DFT results

crystal	space group	method	remark	mixing energy relative to PdSiS₃ and PtSiS₃ in the C2/m structure [meV/atom]
PdPtSi₂S₆	Cm, #8	r2SCAN+rVV10	doubtful: the cell and its end members may not have kept one structure	-0.917